| compound | space group | case | method | remark | result |
|---|---|---|---|---|---|
| zinc blende ZnO with Sn on 2.08% of the cation sites and compensating vacancies on 2.08% of the cation sites | - | stress-free, one quasi-random Zn46SnO48 cell | DFT-r2SCAN | the same calculation in HSE06 missed its lab check | calculated band gap (counting any defect levels) 0.91 eV |
| Ga2O3 in the amorphous state | - | Ga atom (bonded to 5 O; 2.91 Å from the defect) at an O vacancy holding two H (charge +2; as one H on metal and a hydroxyl; the missing O was bonded to 3 Ga; nearest metals Ga at 1.9 Å, Ga at 2.3 Å, Ga at 2.5 Å, Ga at 2.7 Å and Ga at 2.9 Å) | HSE06 on r²SCAN geometries | such values missed their lab check; a learned potential made the glass | quadrupole coupling C_Q of ⁷¹Ga 16.6 MHz |
| clean Mo(110) surface after addition of 14.3 N/nm² | - | recoil ejection of N from the surface, kick along the outward normal to the N atom, which has 2 N-Mo bonds to the surface and is outermost, 0.84 nm² cell at 0 K, one trajectory after a recoil of 8.372 eV | r²SCAN molecular dynamics | - | magnetic moment within the N's atomic spheres (at 68.85 fs) 1.89 μB |
| polar orthorhombic (Pca21) ZrO2 with Er on 6.25% of the cation sites and compensating vacancies on 1.56% of the O sites | - | clamped to the polar phase's (001) plane at +2% biaxial strain, in its own lowest orientation, one quasi-random Zr30Er2O63 cell | DFT-PBEsol | not checked against measurements; 4f levels left out | calculated band gap (counting any defect levels) 3.38 eV |
| amorphous In-Ga-Zn oxide (In:Ga:Zn = 2:3:1) | - | O atom (bonded to 2 In and 1 Ga; 3.60 Å from the defect) at an O vacancy holding two H (charge +2; as one H on metal and a hydroxyl; the missing O was bonded to 1 In and 2 Ga; nearest metals Ga at 1.8 Å, In at 2.2 Å, Ga at 2.5 Å, Ga at 3.4 Å and Ga at 3.8 Å) | LAK on r²SCAN geometries | such values missed their lab check; a learned potential made the glass | quadrupole coupling C_Q of ¹⁷O 4.21 MHz |
| gas-phase dissociative ionization e⁻ + MoO2(NH2)(iPr-amd) → MoO2(NH2) + iPr-amd⁺ (rearranged) + 2 e⁻ | - | iPr-amd: N,N'-diisopropylacetamidinato | PBE0-D3(BJ)//ωB97X-D3(BJ) | not checked against measurements | thermochemical threshold energy at 0 K 9.36 eV |
| gas-phase ligand exchange Ru(dmpd)2 + AlCl3 → Ru(dmpd)Cl + Al(dmpd)Cl2 | - | dmpd: 2,4-dimethylpentadienyl | ωB97X-D3(BJ) | - | transition-state entropy at 298 K and 1 bar (relative to the separated reactants, singlet path, step 1 of 2) -186.2 J/(mol K); zero-point contribution to the transition-state enthalpy (relative to the separated reactants, singlet path, step 1 of 2) 3.2 kJ/mol |
| hydroxylated α-Al2O3(0001), with 15.3 bridging OH per nm² | - | band of the bend of OH bonded to two Al (the 3rd highest in wavenumber of 4 such; 2 modes per cell) at the reacting site before the step Ru(chd)(CO)3 → Ru(chd)(CO)2* + CO (chd = 1,3-cyclohexadiene), 1.4 nm² cell | r²SCAN+rVV10 | such values missed their lab check in r2SCAN+rVV10; less sure, as it couples to atoms that were held | harmonic wavenumber of the band's lowest mode 807 cm-1; harmonic wavenumber of the band's highest mode 813 cm-1 |
| intermediate in the gas-phase exchange of ligands between WHBr4 and BH3 to give WH2Br3 and BH2Br | - | doublet, with both the old and the new bonds | r²SCAN-D4//ωB97X-D3(BJ) | not checked against measurements; strong spin-orbit coupling is left out | enthalpy at 298 K relative to the separated reactants -81.6 kJ/mol |
| amorphous In-Zn oxide (In:Zn = 1:3) | - | O atom (bonded to 2 In and 2 Zn; to 3 In and 1 Zn without the defect; 3.77 Å from the defect) at interstitial H (charge -1; as a hydroxyl; nearest metals Zn at 2.3 Å, Zn at 2.4 Å, Zn at 2.4 Å, In at 2.7 Å and Zn at 2.8 Å) | DFT-r2SCAN | not checked against measurements; a learned potential made the glass; it may ionize in a larger cell; metals trap two of the electrons, and in HSE06 such forms are almost never as stable as charge +1; includes a lasting rearrangement of the glass; without the cell's charged background, about 0.2 eV higher per unit of positive charge; with the core hole its sign may differ | initial-state O 1s binding-energy shift (relative to its element's mean in the defect-free film) -0.20 eV; initial-state O 1s binding-energy shift (relative to the same atom without the defect) -0.12 eV |
| AlN2Ti | I4_1/amd, #141 | substitutional beryllium impurity at the aluminum site (Be_Al), an ordered alloy | PBEsol on r²SCAN geometries | not checked against measurements | solution energy (against bulk Be and bulk Al) 0.93 eV |
| one Cl atom on free-standing monolayer h-BN with a six-atom hole (one ring) whose 6 rim atoms each carry one H | - | at the transition state for passing through | HSE06-D3(BJ) on r²SCAN+rVV10 geometries | - | net spin moment 1 μB; calculated gap between the filled and empty levels at Γ (in a periodic sheet of 72 atoms) 1.92 eV |
| free-standing Hf0.5Zr0.5O2 slab (parent phase: polar orthorhombic Pca21, orientation: (111), cation layers: 6) | - | polar axis c, Hf and Zr in alternate planes, 1×2 cell, with 2 × (OH⁻ added on the positive face and H⁺ added on the negative face), doped with 2 La for Hf and 1 O vacancy per 91 Å² cell, dopants in the outermost cation layer at the polarization's negative face | r²SCAN+rVV10 | not checked against measurements; includes a lasting rearrangement of the host | mean change on doping in the bond vectors of cation layer 1 (counted from the polarization's positive face) 0.00 Å; mean change on doping in the bond vectors of cation layer 2 (counted from the polarization's positive face) 0.00 Å; mean change on doping in the bond vectors of cation layer 3 (counted from the polarization's positive face) 0.01 Å; mean change on doping in the bond vectors of cation layer 4 (counted from the polarization's positive face) 0.02 Å; mean change on doping in the bond vectors of cation layer 5 (counted from the polarization's positive face) 0.09 Å; mean change on doping in the bond vectors of cation layer 6 (counted from the polarization's positive face) 0.42 Å |
| bilayer of GaSe-type GaInSe2 (Se-Ga-In-Se from the bottom) on GaSe-type GaInSe2 (Se-In-Ga-Se from the bottom) in AbbA BaaB stacking | - | sites lettered from the bottom, anions in capitals | optB86b-vdW | not checked against measurements | interlayer shear mode of rigid layers 12.2 cm-1; interlayer breathing mode of rigid layers 24.4 cm-1 |
| clean Al(100) surface after addition of 12.6 F/nm² | - | recoil ejection of Al from the surface, kick along the outward normal to the Al atom, which has 6 Al-F and 2 Al-Al bonds to the surface and lies 1.16 Å below the highest atom, 1.27 nm² cell at 0 K | PBEsol on r²SCAN geometries | the same calculation in r2SCAN missed its lab check on differences between elements' cohesive energies | frozen-atom removal energy (to take neutral Al far away with every atom frozen) 12.16 eV |
| amorphous In-Ga-Zn oxide (In:Ga:Zn = 2:1:3) | - | Zn atom (bonded to 4 O; 3.94 Å from the defect) at interstitial H (charge -1; as H on metal; nearest metals Zn at 1.7 Å, Zn at 1.8 Å, Zn at 1.9 Å, Ga at 3.5 Å and In at 3.5 Å) | DFT-r2SCAN | such values missed their lab check; a learned potential made the glass; usually not the lowest form at this charge; includes a lasting rearrangement of the glass | quadrupole coupling C_Q of ⁶⁷Zn -20.7 MHz; field-gradient asymmetry η 0.35 |
| wurtzite AlN | P6_3mc, #186 | substitutional hafnium impurity at the aluminum site paired with a substitutional beryllium impurity at the aluminum site (Hf_Al–Be_Al), charge -1, spin 1/2, about C1 symmetry, nucleus: N with 4 Al at 1.87 to 1.90 Å, 3.5 Å from the atom with the most spin | PBEsol on HSE06 geometries | - | isotropic ¹⁴N hyperfine coupling a 21.3 MHz; axial ¹⁴N hyperfine coupling b (A∥ = a + 2b) 0.99 MHz; quadrupole coupling eQVzz/h of ¹⁴N -0.05 MHz; net spin on the atom (in its Voronoi cell) 0.033 electrons |
| gas-phase reaction EtCpRh(CO)2 + PH3 → Rh(PH2)(CO)2 + EtCpH | - | EtCpH: 1-ethylcyclopentadiene | PW6B95-D3(BJ)//ωB97X-D3(BJ) | the same calculation in ωB97M-V missed its lab check on transition metals' reaction enthalpies | reaction enthalpy at 298 K 140.1 kJ/mol |
| interstitial C near the interface of Al2O3 on 4H-SiC(0001) | - | 0.6 Å into the amorphous Al2O3 from interface 2, the C face, (000-1), of 4H-SiC against Al2O3, bonded to 1 C + 1 O at charge +2, bonded to 1 Al + 1 C + 1 O at charge -4 | TASK | one site in one model; a metastable level in HSE06; includes a wider rearrangement of the stack; not converged with the cell's size; the same calculation in HSE06 missed its lab check | transition level above valence band of 4H-SiC (-1/-2) 0.80 eV; transition level above valence band of 4H-SiC (-2/-3) 1.31 eV; transition level above valence band of 4H-SiC (-3/-4) 1.10 eV |
| HfSi2 | Cmcm, #63 | silicon vacancy paired with nitrogen in an interstitial position (V_Si–N_i), vacancy on the 4c Si site whose nearest neighbor is Si at 2.58 Å, in a hole beside the vacant site | RPBE | not checked against measurements | formation energy relative to that of off-center N on Si's site, at the 4c Si site whose nearest neighbor is Si at 2.58 Å -0.13 eV; formation energy relative to that of N's most stable site (extreme Hf-rich limit, where a native defect costs no energy) 1.03 eV; formation energy relative to that of N's most stable site (extreme Si-rich limit, where a native defect costs no energy) 2.31 eV; formation energy relative to that of N's most stable site (chemical potentials midway between their two extremes) 1.03 eV |
| reaction Ni(tmeda)Cl* → Ni(tmeda)* + Cl* on Al-terminated NiAl(100) | - | tmeda: tetramethylethylenediamine | RPBE//rev-vdW-DF2 | - | activation barrier from the adsorbed reactant 0.16 eV |
| antiferroelectric O3PbZr | - | manganese in an interstitial position (Mn_i) | DFT-r2SCAN | - | Bader charge of the Mn atom (defect charge +4) 1.63 e; Bader charge of the Mn atom (defect charge +3) 1.58 e; Bader charge of the Mn atom (defect charge +2) 1.32 e; Bader charge of the Mn atom (defect charge +1) 1.11 e; Bader charge of the Mn atom (defect charge 0) 0.80 e; Bader charge of the Mn atom (defect charge -1) 0.91 e |
| shorted capacitor of wurtzite Al0.67Sc0.33N (0001) on Pt(111) and under Zr-ended ZrN(111) | - | 8 cation planes thick, ordered alloy with zigzag chains of the rarer cation, fcc Pt and rock-salt ZrN strained to fit the film, abrupt single-domain model, polarized toward the top interface | LDA on r²SCAN+rVV10 geometries | not checked against measurements; a band edge may be pinned at the Fermi level | out-of-plane electric field in the film (negative if it opposes the polarization) -6.7 MV/cm |
| amorphous InGaO_x (In/Ga = 1/2) | - | In atom (bonded to 5 O; 2.95 Å from the defect) at interstitial H (charge -1; as H on metal; nearest metals In at 1.8 Å, Ga at 2.3 Å, Ga at 2.5 Å, In at 3.0 Å and In at 3.1 Å) | DFT-r2SCAN | such values missed their lab check, which had only other elements; a learned potential made the glass; usually not the lowest form at this charge; the sign means little, as η is near 1 | quadrupole coupling C_Q of ¹¹⁵In 307 MHz; field-gradient asymmetry η 0.91 |